Simulation summary

C_P-doped InAlP$_{2}$ (P-4m2) at 1.56% site fraction, 3.4×10²⁰ C/cm³, neutral dopants arranged periodically in an ordered alloy, fixed undoped r2SCAN cell, without spin-orbit interaction by TASK on r2SCAN geometries (remark: not checked against measurements) -> hole–dopant scattering potential (rms matrix element × cell volume) for states 0.48 Å⁻¹ apart and 0.17 eV from the band edge 59 eV Å³
free-standing slab model of the anatase (I41/amd) TiO$_{2}$ (101) surface containing 6 cation layers, (2×1) surface supercell, unpassivated, 2 Sc_Ti + 1 V_O per 39 Å², dopants in the top cation layer by r2SCAN+rVV10 (remark: not checked against measurements) -> layer-resolved mean bond-vector change on doping, cation layer 1 from the dopant side 0.44 Å, layer-resolved mean bond-vector change on doping, cation layer 2 from the dopant side 0.14 Å, layer-resolved mean bond-vector change on doping, cation layer 3 from the dopant side 0.06 Å, layer-resolved mean bond-vector change on doping, cation layer 4 from the dopant side 0.03 Å, layer-resolved mean bond-vector change on doping, cation layer 5 from the dopant side 0.01 Å, layer-resolved mean bond-vector change on doping, cation layer 6 from the dopant side 0.01 Å